Simulation summary

monoclinic W2TiMoO8 [Cm, No. 8] by rev-vdW-DF2 → density of states within about 0.4 eV of the Fermi energy 0.297 states/eV per atom
cubic NaLiPt4 [F-43m, No. 216], point defect Pb_Na, 1 of 4 replaced by r2SCAN → density of states within about 0.4 eV of the Fermi energy 0.347 states/eV per atom
cubic Al3InN4 [P-43m, No. 215] by SevenNet-l3i5 (machine-learned potential) → transverse elastic wave velocity in the polycrystal 4.595 km s⁻¹, elastic Debye temperature θD 669.1 K
(100)-oriented tetragonal KMnP surface [P4/nmm, No. 129], slab thickness = 3.8 Å by PBE (remark: not the ground state) → surface energy σ 0.64 J/m²
(100)-oriented t-HfO2 surface, slab thickness = 10.8 Å by PBE (remark: doubtful: the cells may differ in a second way, such as a distortion that only some of them made, so their differences needn't come from the stated change) → average nearest-neighbor distance 2.030 Å, vertical distance between the film's topmost and bottommost nuclei 9.388 Å, min. internuclear distance 2.005 Å
InGaSTe [Pmn21], (100) surface, 6.1 Å film by PBEsol → ionization energy 5.11 eV
trigonal TaNbC [P3m1, No. 156], neutral point defect Ta_i, supercell of 27 atoms by PBEsol → maximum host-atom displacement 2.088 Å
(001)-oriented orthorhombic Ti2Pd3 surface [Cmcm, No. 63], slab thickness = 9.1 Å by r2SCAN → density of states within about 0.2 eV of the Fermi energy 0.793 states/eV per atom
orthorhombic Ta2CuPtAl4 [Cmmm, No. 65] by WC (remark: doubtful: it includes the strain energy of another functional's geometry) → mixing enthalpy with respect to I4/mmm TaCuAl2 and I4/mmm TaPtAl2 30.30 meV atom⁻¹
trigonal SnSi3C4 [P3m1, No. 156] by PBE+D3(BJ) (remark: doubtful: it includes the strain energy of another functional's geometry) → enthalpy of formation 0.08 eV/atom
Mo3CrN4 [P-3m1], In substituting for Cr, 1 in 4 by r2SCAN → density of states within about 0.4 eV of the Fermi energy 0.415 states/eV per atom, spin polarisation near the Fermi level -12.13 %, net spin magnetization integrated over the cell 7.314 μ_B, maximum local spin moment 2.207 μ_B
tetragonal Co2HfSi2 [I4/mmm, No. 139], point defect Ru_Co, 1 of 10 replaced by PBEsol → density of states within about 0.4 eV of the Fermi energy 0.531 states/eV per atom
monoclinic CdZn4Te5 [Cm, No. 8], neutral point defect Vac_Zn (site 3 of 4), supercell of 30 atoms by PBEsol → avg. 1NN radial relaxation around the defect (+ outward, − inward) -0.166 Å, maximum host-atom displacement 0.215 Å
Be2YNbSi2 [P-3m1] by PET-OMat-S (machine-learned potential) → elastic tensor component C44 116.6 GPa
rhombohedral MgInAlO4 [R3m, No. 160], neutral point defect Mg_Al, 28-atom supercell, elemental reference states by MACE-MPA-0 (machine-learned potential) → E_form 1.54 eV
(0001)-oriented α-Al2O3 surface [R-3c, No. 167], slab thickness = 8.8 Å by r2SCAN → ionization energy 6.89 eV
BN [P-6m2] by r2SCAN (remark: doubtful: it includes the strain energy of another functional's geometry) → enthalpy of formation -1.37 eV/atom [experiment: BN (hexagonal, P63/mmc): formation enthalpy -252.5 kJ/mol (298 K)]
CaMgHf2P4 [P4/mmm] by r2SCAN (remark: doubtful) → density of states within about 0.4 eV of the Fermi energy 0.199 states/eV per atom
monoclinic Ga4N3Cl3 [Cm, No. 8], two-dimensional (2D) nanosheet, 2 layers thick by PBE+D3(BJ) (remark: doubtful) → average interlayer distance d 7.193 Å
trigonal Zn3S2Se [P3m1, No. 156], point defect I_Se (site 1 of 2), 1 of 8 replaced by r2SCAN → substitutional energy 2.64 eV
(10-10)-oriented rhombohedral GaAl surface [R-3m, No. 166], slab thickness = 10.0 Å by RPBE (remark: doubtful: it includes the strain energy of another functional's geometry) → surface energy σ 0.46 J/m²
(001)-oriented monoclinic ZrHfO4 surface [P2/c, No. 13], slab thickness = 5.3 Å by RPBE (remark: doubtful: it includes the strain energy of another functional's geometry) → surface energy σ 1.00 J/m²
monoclinic HfSn2Se6 [C2/m, No. 12], neutral point defect Hf_Sn, 27-atom supercell, elemental reference states by PBE+D3(BJ) → E_form -2.75 eV
FePd [P63/mmc], (10-10) surface, 4.6 Å film by PET-OMat-S (machine-learned potential) → surface energy σ 1.52 J/m²
GaAl3AsSb3 [R3m], neutral Sb vacancy (next to 1 Al and 3 Ga), 32-atom cell, from the pure elements by r2SCAN → E_form 3.21 eV
(100)-oriented orthorhombic In3Ga2PAs4 surface [Imm2, No. 44], slab thickness = 4.2 Å by LDA → ionization energy 5.20 eV
(100)-oriented tetragonal LaNiBP surface [P4/nmm, No. 129], slab thickness = 12.1 Å by MACE-MPA-0 (machine-learned potential) → surface energy σ 0.99 J/m²
Al2TeSe [P-6m2] by PET-OMat-S+D3(BJ) (machine-learned potential) → compression modulus 28 GPa
(11-20)-oriented hexagonal CaIn2 surface [P63/mmc, No. 194], slab thickness = 9.7 Å by PBEsol → work function 4.02 eV
tetragonal AuBr [P42/ncm, No. 138], two-dimensional (2D) nanosheet, 1 monolayer by rev-vdW-DF2 → electron affinity 3.72 eV
rhombohedral In2GaAlO6 [R-3, No. 148] by PBE (remark: doubtful: it includes the strain energy of another functional's geometry) → enthalpy of formation -1.85 eV/atom
Ni2Cu5 [C2/m] by PBEsol → enthalpy of formation 0.02 eV/atom